Simulation summary

Compound, System, Functional, Remark, Result
cyclo[CH2CH2CH2CH2CH2CH2] adsorbed on Cu(111), -, r2SCAN+rVV10//rev-vdW-DF2, the same calculation in rev-vdW-DF2 missed its lab check, adsorption energy (negative if bound) -0.64 eV; formation energy (against CH4(g) and H2(g)) 3.70 eV
isolated neutral Mg–Tl diatomic system, "lowest electronic state found, head-on collision, by centre-of-mass energy", scalar-relativistic CCSD(T), not checked against measurements, distance of closest approach (at 1000 eV) 0.564 Å
gas-phase ion-pair formation e⁻ + HfCpF3 → HfCpF2⁺ + F⁻ + e⁻, -, r2SCAN-D4//ωB97X-D3(BJ), not checked against measurements, thermochemical threshold energy at 0 K 10.26 eV
an O vacancy with added F near the interface of amorphous Al2O3 on amorphous InGaZn4O7, 6.4 Å into the amorphous InGaZn4O7 from interface 1, r²SCAN, one site in one model; not checked against measurements, binding energy (positive if bound) relative to interstitial F 7.0 Å into the amorphous InGaZn4O7 (Fermi level at the CBM of amorphous InGaZn4O7) 1.19 eV